Calculated properties

Calculations on α-lithium amide with r²SCAN yield a K_0 of 29 GPa. With r²SCAN, we obtain for bismuth oxytelluride (No. 139) a K_0 of 80 GPa. With r²SCAN+rVV10, we obtain for Na2LiBe3As3 (No. 160) a K_0 of 49 GPa. Calculations on LiNiH3 (Pm-3m) with GGA-PBE yield a K_0 of 92 GPa. Calculations on SmRu7 (Fm-3m) with GGA-PBE yield a K_0 of 230 GPa. Calculations on Hf3Ni3Sb4 (No. 220) with r²SCAN+rVV10 yield a K_0 of 139 GPa. Calculations on GdRuC2 (Cmcm) with r²SCAN yield a K_0 of 176 GPa. Calculations on SrIr2SnSi (No. 129) with r²SCAN yield a K_0 of 140 GPa. Calculations on NdOs4Sb12 (Im-3) with r²SCAN yield a K_0 of 110 GPa. Calculations on RbBeAs (No. 194) with r²SCAN+rVV10 yield a K_0 of 43 GPa. Calculations on brannerite-type magnesium metavanadate with r²SCAN+rVV10 yield a K_0 of 93 GPa. Calculations on WReAlSi3 (No. 99) with r²SCAN yield a K_0 of 229 GPa.